First-principles data

Mn2AsSb in P-6m2 by r2SCAN → formation energy -0.32 eV per atom
trigonal Cr₃W₄CN₆ in P3m1, No. 156 by WC (remark: doubtful: it includes the strain energy of another functional's geometry) → formation energy -0.58 eV per atom
Sc8Si4TeSe3 in R-3m by r2SCAN → formation energy -1.26 eV per atom
monoclinic Hf₂ZrC₂N in Cm, No. 8 by PBEsol → formation energy -1.37 eV per atom
tetragonal KGaTe₂ in I-42d, No. 122 by PBEsol+D3(BJ) (remark: doubtful: it relaxed to a cell whose proportions differ from the given one's by over 8%) → formation energy -0.59 eV per atom
hexagonal Ta₃Nb₅N₈ in P-6m2, No. 187 by HSE06 (remark: doubtful: it includes the strain energy of another functional's geometry) → formation energy -1.24 eV per atom
rhombohedral RbNbCl₆ in R-3, No. 148 by HSE06 (remark: doubtful: it includes the strain energy of another functional's geometry) → formation energy -1.57 eV per atom
MoSi7C8 in P3m1 by r2SCAN → formation energy -0.21 eV per atom
orthorhombic Rb₂LiSb in Cmcm, No. 63 by PBEsol → formation energy -0.46 eV per atom
monoclinic TiMoS₄ in Cm, No. 8 by LDA (remark: doubtful: it includes the strain energy of another functional's geometry) → formation energy -1.28 eV per atom
cubic PtBiSb in P2₁3, No. 198 by SevenNet-0 (machine-learned potential) → formation energy -0.36 eV per atom
tetragonal Ba₅CaMg₄ in P4/mmm, No. 123 by MS0 (remark: doubtful: it includes the strain energy of another functional's geometry) → formation energy -0.04 eV per atom
orthorhombic Pb₂SBr₂ in Cmcm, No. 63, 2D sheet, 1 monolayer by mBEEF (remark: doubtful: it includes the strain energy of another functional's geometry) → formation energy -0.80 eV per atom
Cs4Sb2O5 in Cm by optB88-vdW → formation energy -1.73 eV per atom
Ce2Ru2Al in Cmce by r2SCAN+SOC (remark: doubtful: it includes the strain energy of another functional's geometry) → formation energy -0.53 eV per atom
tetragonal CaScTaIr₂ in I-4m2, No. 119 by LDA (remark: doubtful: it includes the strain energy of another functional's geometry) → formation energy -0.59 eV per atom